{"compound": "BaCaRu2Ge2", "space_group": "P4mm", "method": "r2SCAN meta-GGA", "interband ε2 (3 eV)": 9.3, "interband ε2 (5 eV)": 7.9}
{"compound": "Ca2Pd3Ga4", "space_group": "Cmce, orthorhombic", "method": "r2SCAN meta-GGA", "colour CIELAB (L*)": 84, "colour CIELAB (a*)": 1, "colour CIELAB (b*)": 9, "colour CIELAB (C*)": 9}
{"compound": "Mg2NiIn8", "space_group": "P4/mmm, tetragonal", "method": "r2SCAN meta-GGA", "shear modulus [GPa]": 12.7, "Young's modulus [GPa]": 35.3, "Poisson ratio": 0.39, "density [g/cm³]": 6.79, "hydrostatic bulk modulus [GPa]": 52.0, "universal anisotropy index": 1.0}
{"compound": "Au2GeBi", "space_group": "R-3m", "method": "r2SCAN meta-GGA", "unscreened plasma energy of free electrons [eV]": 8.31, "least unscreened plasma energy over polarisations [eV]": 7.65, "lowest plasmon [eV]": 9.95, "plasmonic quality −ε1/ε2 at 633 nm": 0.99, "sunlight absorbed by an opaque piece [%]": 18, "daylight through a 10 nm film [%]": 14}
{"compound": "Rb2NpCl4F2", "space_group": "C2/m, monoclinic", "method": "r²SCAN+U", "formation energy [eV/atom]": -2.70}
{"compound": "C8H12FNO4S", "space_group": "P-1, triclinic", "method": "r²SCAN+rVV10", "calculated least direct gap [eV]": 3.68}
{"compound": "Mn3RhIr12", "space_group": "P4/mmm, tetragonal", "method": "r2SCAN meta-GGA", "formation energy [eV/atom]": -0.17}
{"compound": "BaY2Si2S8", "space_group": "Cc, monoclinic", "method": "r2SCAN meta-GGA", "nearest neighbours (Si–S) [Å]": 2.10, "nearest neighbours (Y–S) [Å]": 2.72, "nearest neighbours (Ba–S) [Å]": 3.06}
{"compound": "Eu4Ir", "space_group": "I41/amd, tetragonal", "method": "r2SCAN meta-GGA", "permittivity at 633 nm (ε1)": -1.9, "permittivity at 633 nm (ε2)": 11}
{"compound": "La8RhAl2", "space_group": "Immm, orthorhombic", "method": "r2SCAN meta-GGA", "volume [Å³/atom]": 30.0}
{"compound": "Au5Zn3", "space_group": "Cmmm, orthorhombic", "method": "r2SCAN meta-GGA", "remark": "metallic, and in good metals electrons carry most of the heat", "bulk over shear modulus": 5.32, "longitudinal sound speed [km/s]": 3.37, "transverse sound speed [km/s]": 1.31, "mean sound speed [km/s]": 1.48, "Debye temperature [K]": 174, "minimum lattice thermal conductivity [W/(m K)]": 0.52}
{"compound": "Ag2GaAlO4", "space_group": "P-3m1, trigonal", "method": "r²SCAN shifted to the HSE06 gap", "refractive index at long wavelengths": 2.21, "electronic permittivity": 4.86, "refractive index at 589 nm": 2.29, "birefringence at long wavelengths": 0.082, "birefringence at 589 nm": 0.109, "onset of direct absorption at 1 per μm [eV]": 4.34}
{"compound": "SrAg2Al5", "space_group": "Immm", "method": "r2SCAN meta-GGA", "elastic constant (C44) [GPa]": 43.6, "elastic constant (C55) [GPa]": 40.0, "elastic constant (C66) [GPa]": 47.9}
{"compound": "Sc6Ir5In", "space_group": "Immm", "method": "r2SCAN meta-GGA", "mean Bader charge (Sc) [e]": 1.61, "mean Bader charge (Ir) [e]": -1.84, "mean Bader charge (In) [e]": -0.49}
{"compound": "BaAgInSe3", "space_group": "P21/m", "method": "r²SCAN+rVV10", "elastic constant (C44) [GPa]": 23.3, "elastic constant (C55) [GPa]": 19.6, "elastic constant (C66) [GPa]": 28.4, "elastic constant (C15) [GPa]": -7.6, "elastic constant (C25) [GPa]": -0.4, "elastic constant (C35) [GPa]": 3.3}
{"compound": "La6Cu5Au", "space_group": "Immm, orthorhombic", "method": "r2SCAN meta-GGA", "interband ε2 (3 eV)": 8.6, "interband ε2 (5 eV)": 7.4}